Ba2Ag6SnPb in Amm2, No. 38 by r2SCAN+SOC (remark: doubtful: it includes the strain energy of another functional's geometry) => enthalpy of mixing ΔH_mix from the I4mm end members BaAg3Sn and BaAg3Pb -1.165 meV/atom